Calculated properties

α-Al2O3, Hf(Al), charge 0, spin 1/2, about C3 symmetry, nucleus: Al with 6 O at 1.85 to 1.99 Å, 5.02 Å from the atom with the most spin, mean of 3 alike; PBEsol on HSE06 geometries; ²⁷Al nuclear quadrupole coupling constant (NQCC): 2.37 MHz; Voronoi spin population of the atom: 0.003 electrons